Simulation summary

When PbCu3O2Se2 (Fmm2) is calculated with HSE06, the E$_f$ is -0.4 eV per atom. When InAuNi (Imma) is calculated with WC, the calculated band-gap energy is 0.0 eV.